First-principles data

DFT (r2SCAN) gives ErLi$_{2}$NaO$_{3}$ (100) (space group P2$_{1}$/c, #14) (remark: 4f levels left out) an ionization potential of 4.12 eV.
DFT (r2SCAN) predicts that the (20-1) surface of ScSe2 (space group C2/m) has an ionization potential of 5.50 eV.
DFT (r2SCAN) predicts that the (11-20) surface of Ga4BiSb3 (space group R3m) has an ionization potential of 4.55 eV.
DFT (r2SCAN) gives Be$_{17}$Ag$_{2}$S$_{18}$ (001) (space group P-42$_{1}$m, #113) an ionization potential of 2.87 eV.
DFT (r2SCAN) predicts that Ta$_{2}$Ba$_{2}$O$_{7}$ (010) (space group Cmcm, #63) has an ionization potential of 7.08 eV.
r2SCAN+U gives the (001) surface of Cs7Cu7O12(O2)2 (space group Cmcm) an ionization potential of 4.02 eV.
DFT (r2SCAN) predicts that the (100) surface of Ca3Al2N4 (space group C2/c) has an ionization potential of 2.11 eV.
DFT (r2SCAN) gives CuAsTeSe (100) (space group P2$_{1}$/c, #14) an ionization potential of 4.82 eV.